DFT results

1. YIrGe [Pnma]: r²SCAN density 10.49 g/cm³, energy above competing phases -34 meV/atom, cohesive energy 6.06 eV/atom, states at Fermi level 0.32 per eV per atom
2. MgRuSn4 [I4/mcm]: r2SCAN+rVV10 density 7.78 g/cm³, energy above competing phases -32 meV/atom, cohesive energy 3.94 eV/atom, states at Fermi level 0.21 per eV per atom
3. CaMg5 [P-62m]: r²SCAN density 1.76 g/cm³, energy above competing phases 44 meV/atom, cohesive energy 1.80 eV/atom, states at Fermi level 0.49 per eV per atom
4. Fe5B2 [Cmmm]: revTPSS density 7.67 g/cm³, states at Fermi level 0.51 per eV per atom
5. MgV4O10 [P-1]: r2SCAN+U density 3.54 g/cm³, energy above competing phases 20 meV/atom
6. kappa-Co3AlC [Pm-3m]: r²SCAN density 6.97 g/cm³, energy above competing phases 112 meV/atom, cohesive energy 5.18 eV/atom, states at Fermi level 0.35 per eV per atom
7. CuMg2InSe4 [I-42m]: r2SCAN+rVV10 density 4.49 g/cm³, energy above competing phases 31 meV/atom, cohesive energy 3.63 eV/atom
8. BaHg8 [C2/m]: r²SCAN density 11.33 g/cm³, energy above competing phases 61 meV/atom, cohesive energy 0.84 eV/atom, states at Fermi level 0.36 per eV per atom
9. CoPS [Pbca]: r²SCAN density 5.08 g/cm³, energy above competing phases -90 meV/atom, cohesive energy 4.28 eV/atom; vs experimental value: CoPS (pyrite-type derivative): density 5.08 g/cm³ (298 K, tetragonal, X-ray density)
10. TiRh8 [I4/mmm]: r²SCAN density 11.60 g/cm³, energy above competing phases 41 meV/atom, cohesive energy 5.63 eV/atom, states at Fermi level 1.06 per eV per atom
11. Zn2GeS4 [I-42m]: r²SCAN density 3.70 g/cm³, energy above competing phases 7 meV/atom, cohesive energy 3.39 eV/atom
12. Mg3MnTe4 [P-4m2]: r²SCAN density 3.99 g/cm³, energy above competing phases 8 meV/atom, cohesive energy 3.12 eV/atom
13. Tl2Sr2O5 [Ima2]: r²SCAN density 7.35 g/cm³, energy above competing phases 49 meV/atom, cohesive energy 4.22 eV/atom
14. TbFeCl [R-3m]: r²SCAN density 6.07 g/cm³, energy above competing phases 57 meV/atom, states at Fermi level 0.31 per eV per atom
15. LiSiB [P63mc]: r²SCAN density 2.45 g/cm³, energy above competing phases 109 meV/atom, cohesive energy 4.24 eV/atom
16. NaAsTe2 [C2/c]: r2SCAN+rVV10 density 4.82 g/cm³, energy above competing phases 25 meV/atom, cohesive energy 2.72 eV/atom
17. KLiTiF6 [P312]: r²SCAN density 2.60 g/cm³, energy above competing phases 8 meV/atom, cohesive energy 4.89 eV/atom
18. Ti2NbSi [P42/n]: r²SCAN density 5.50 g/cm³, energy above competing phases -3 meV/atom, cohesive energy 5.65 eV/atom, states at Fermi level 0.78 per eV per atom
19. Dy6Mn23 [Fm-3m]: r²SCAN density 7.23 g/cm³, energy above competing phases -36 meV/atom, states at Fermi level 0.43 per eV per atom
20. rock-salt NaF [Fm-3m]: r²SCAN density 2.88 g/cm³, cohesive energy 3.93 eV/atom; vs experimental value: density 2.79 g/cm³ (villiaumite, cubic), cohesive energy 3.942 eV per atom
21. anti-ReO3-type Na3N: r²SCAN density 1.32 g/cm³, cohesive energy 1.81 eV/atom, states at Fermi level 0.107 per eV per atom
22. Tl2HgSnTe4 [I-42m]: r2SCAN+rVV10 density 7.90 g/cm³, energy above competing phases -17 meV/atom, cohesive energy 2.66 eV/atom
23. AgBiSCl2 [Cmcm]: r2SCAN+rVV10 density 5.89 g/cm³, energy above competing phases -21 meV/atom, cohesive energy 3.09 eV/atom
24. Nb3B2 [P4/mbm]: r²SCAN density 7.86 g/cm³, energy above competing phases -33 meV/atom, cohesive energy 7.03 eV/atom, states at Fermi level 0.27 per eV per atom; vs experimental value: density 7.99 g/cm³ (D5a, tetragonal, calculated from lattice constants, X-ray)
25. Mg2ZnSeS2 [Cmc21]: r²SCAN density 3.13 g/cm³, energy above competing phases 36 meV/atom, cohesive energy 3.59 eV/atom
26. AgCd2AlTe4 [I-42m]: r2SCAN+rVV10 density 5.58 g/cm³, energy above competing phases 1 meV/atom, cohesive energy 2.91 eV/atom
27. YAlO3 [Pnma]: r²SCAN density 5.35 g/cm³, energy above competing phases -2 meV/atom, cohesive energy 6.88 eV/atom; vs experimental value: density 5.35 g/cm³ (perovskite, from unit-cell volume)
28. Cu2VO5 [Pnnm]: r2SCAN+U density 4.08 g/cm³
29. CoGaGe [Pnma]: r²SCAN density 7.75 g/cm³, energy above competing phases 64 meV/atom, cohesive energy 3.89 eV/atom, states at Fermi level 0.61 per eV per atom
30. ordered In0.5Al0.5Bi [I-42d]: r²SCAN density 6.60 g/cm³, energy above competing phases 2 meV/atom, cohesive energy 2.68 eV/atom, states at Fermi level 0.00 per eV per atom
31. ordered MgSn0.5Si0.5P2 [I-4]: r²SCAN density 2.90 g/cm³, energy above competing phases 4 meV/atom, cohesive energy 3.58 eV/atom
32. NaCuHfSe3 [Pnma]: r²SCAN density 6.39 g/cm³, energy above competing phases 16 meV/atom, cohesive energy 4.39 eV/atom